Calculated properties

We ran DD-PBE0 on HSE06 geometries on the lutetium–sulfur complex (Lu(Hf)–S(O)) in monoclinic HfO2 [No. 14] (charge 0, spin 1/2, on the O site with 3 Hf at a mean 2.08 Å, about C1 symmetry, nucleus: Lu with 6 O at 2.14 to 2.31 Å and 1 S at 2.89 Å, part of the defect, 2.89 Å from the atom with the most spin) (remark: this charge is never the stable one; the isotropic part lacks core polarization) and found that its A_iso(¹⁷⁵Lu) is 18.3 MHz and its anisotropic ¹⁷⁵Lu hyperfine constant b (A∥ = a + 2b) is 8.68 MHz.